[DFT (r2SCAN)] Sc4ZrN4 (space group I4/m): reflectance (450 nm) = 19 %, reflectance (550 nm) = 27 %, reflectance (633 nm) = 43 %, reflectance (650 nm) = 44 %